DFT results

DFT-HSE06 run on Sn3SeS2 in Immm finished: calculated SOC-corrected band gap = 0.17 eV
DFT-r2SCAN run on Pu7O12 in R-3 finished: calculated VBM-to-CBM gap of the insulating spin channel = 4.13 eV